DFT results

rhombohedral perovskite potassium niobium oxide, at 4 GPa by optB88-vdW (remark: doubtful) -> direction-averaged hole mass m_h (harmonic mean) 1.514 m₀
cubic NaSbF₆ (sodium hexafluoroantimonate(V)) (space group Fm-3m, No. 225) by r2SCAN (remark: doubtful) -> direction-averaged hole mass m_h (harmonic mean) 4.837 m₀
AlBP2 (space group P-4m2), at 15 GPa by r2SCAN -> direction-averaged hole mass m_h (harmonic mean) 0.315 m₀
beta-sodium azide, +1% uniaxial strain along [0001] by mBJ -> direction-averaged hole mass m_h (harmonic mean) 2.984 m₀
α-potassium hydrogen fluoride by SCAN (remark: doubtful) -> direction-averaged hole mass m_h (harmonic mean) 4.829 m₀
tetragonal Al₃PSb₂ (space group I-4m2, No. 119) by PBEsol -> direction-averaged hole mass m_h (harmonic mean) 0.209 m₀
delafossite CuInO2 (space group R-3m) by r2SCAN (remark: doubtful) -> direction-averaged hole mass m_h (harmonic mean) 3.081 m₀
NaCl-type calcium monotelluride by rev-vdW-DF2 -> direction-averaged hole mass m_h (harmonic mean) 0.317 m₀
trigonal CaMg₂Sb₂ (space group P-3m1, No. 164), -0.5% biaxial strain in the (0001) plane by PBEsol -> direction-averaged hole mass m_h (harmonic mean) 0.210 m₀, strain energy 0.446 meV/atom, avg. in-plane stress (+ = tension) -0.495 GPa
wurtzite ZnTe (space group P63mc), at 3 GPa by GLLB-SC -> direction-averaged hole mass m_h (harmonic mean) 0.278 m₀; vs experiment: ZnTe (zincblende, F-43m) at ambient pressure: hole mass = 0.65 m_e
rutile stannic oxide, +2.25% biaxial strain in the (001) plane by LDA -> direction-averaged hole mass m_h (harmonic mean) 1.498 m₀, strain energy 11.07 meV/atom, avg. in-plane stress (+ = tension) 6.468 GPa
hexagonal KAs₄O₆I (space group P6/mmm, No. 191) by PBEsol -> direction-averaged hole mass m_h (harmonic mean) 0.820 m₀
zincblende aluminium arsenide (space group F-43m, No. 216), +1% uniaxial strain along [001], other dimensions held by LDA -> direction-averaged hole mass m_h (harmonic mean) 0.218 m₀
rorisite (CaFCl), +3% biaxial strain in the (001) plane by WC (remark: doubtful) -> direction-averaged hole mass m_h (harmonic mean) 1.577 m₀
tetragonal BaCu₂Se₂ (space group I4/mmm, No. 139), -1.5% biaxial strain in the (001) plane by r2SCAN (remark: doubtful) -> direction-averaged hole mass m_h (harmonic mean) 0.349 m₀
tetragonal CdPbSe₂ (space group P-4m2, No. 115) by PBE -> direction-averaged hole mass m_h (harmonic mean) 0.686 m₀